{"compound": "mono-H-terminated Si(111), one H per top-layer Si", "system": "etch step (*Si)2SiF2 + HCl(g) → (*Si)SiClF2 + *SiH (HCl breaking the Si-Si back bond; once the site has reacted with 1 HF), 1.15 nm² slab cell", "method": "transition-state theory on HSE06-D3(BJ)//r2SCAN+rVV10", "remark": "r2SCAN+rVV10 missed its lab check on barriers", "log10 of the rate per vacant site in s⁻¹ for barrier crossing from the gas phase, 1 Torr and 25 °C": -19.4, "log10 of the rate per vacant site in s⁻¹ for barrier crossing from the gas phase, 1 Torr and 250 °C": -9.9, "log10 of the rate per vacant site in s⁻¹ for barrier crossing from the gas phase, 1 Torr and 600 °C": -4.8, "log10 of the unimolecular rate constant in s⁻¹ at 25 °C, adsorbed state to transition state": -13.5, "log10 of the unimolecular rate constant in s⁻¹ at 250 °C, adsorbed state to transition state": -2.8}